DFT results

| Formula | Symmetry | Theory | Incompressibility [GPa] |
|---|---|---|---|
| Ba2Cu5O10 | P2/m | r2SCAN | 46 |